Simulation summary

B6Sb [R-3m]
functional: GGA-PBEsol
elastic tensor component C13: 52.66 GPa
elastic tensor component C33: 306.8 GPa
elastic tensor component C44: 133.0 GPa
Hill-averaged Poisson ratio: 0.178
longitudinal sound speed in the polycrystalline material: 8.985 km s⁻¹
isotropic aggregate V_S: 5.621 km s⁻¹

CaRhO6Br [P312]
functional: r²SCAN
elastic tensor component C13: 58.33 GPa
elastic tensor component C33: 124.5 GPa
elastic tensor component C44: 49.67 GPa
Hill-averaged Poisson ratio: 0.279
longitudinal sound speed in the polycrystalline material: 6.341 km s⁻¹
isotropic aggregate V_S: 3.511 km s⁻¹

LiAg2NbSe4 [P-42m]
functional: GGA-PBEsol
elastic tensor component C13: 4.33 GPa
elastic tensor component C33: 27.89 GPa
elastic tensor component C44: 3.08 GPa
Hill-averaged Poisson ratio: 0.304

Mg2Cd2SSe3 [P3m1]
functional: r²SCAN
elastic tensor component C13: 38.04 GPa
elastic tensor component C33: 83.92 GPa
elastic tensor component C44: 14.60 GPa
Hill-averaged Poisson ratio: 0.359
longitudinal sound speed in the polycrystalline material: 4.221 km s⁻¹
isotropic aggregate V_S: 1.981 km s⁻¹